First-principles data

According to HSE06, a (10-10) slab of Pd2LaMgGe2 in P-3m1 (t_film = 3.7 Å) (remark: doubtful: it includes the strain energy of another functional's geometry) has a surface energy of 1.35 J/m².

According to LDA, Ti2Ag3LiCs4Te8 in C2 (remark: doubtful: it includes the strain energy of another functional's geometry) has an energy of mixing from Cs2Li2TiTe4 and Cs2Ag2TiTe4 in the C222 structure of 0.031 meV/atom.

At the r²SCAN level, Cu3NiCo4 in R-3m shows a density of states within about 0.4 eV of the Fermi level of 0.800 states/eV per atom, a spin polarisation near the Fermi level of -66.11 % and a largest spin moment on one atom of 1.921 μB.

At the SevenNet-l3i5 (machine-learned potential) level, Ni2Cu3Ti in R3m shows a bulk modulus of 193 GPa.

According to MEAM (force field), the (10-10) surface of Ti5Ni7 in P-3m1 (4.1 Å film) has a surface energy of 2.52 J/m².

According to SCAN+rVV10, a zirconium-for-hafnium substitution (ZrHf) (3-fold site) in Hf8C4N in R-3m (on 1 of 16 sublattice sites) has a density of states within about 0.4 eV of the Fermi level of 0.342 states/eV per atom.

At the rVV10 level, a two-dimensional (2D) nanosheet of In2SSeTe in Cm (1-layer slab) shows a cleavage energy of 0.33 J/m².

According to HSE06, a (11-20) slab of Ga3BN3P in P3m1 (t_film = 7.9 Å) has a theoretical smallest direct gap of 1.887 eV.